Computed values

With r2SCAN+rVV10, we obtain for the etch step (*O)3SiF + Cl(g) → (*O)2SiClF + *O• (Cl• breaking the Si-O back bond, from the Si side) on amorphous SiO2 with 4.1 F/nm² (one Si at the site coordinated before the step to F at 1.56 Å and O at 1.61, 1.62 and 1.63 Å, 1.45 nm² simulation cell) (remark: one patch of a glass that a learned potential made; one site of one small amorphous model; the surface is metastable, as it has a lower form) a difference in zero-point energy between the transition state and the adsorbed state (TS minus adsorbed) of -0.03 eV.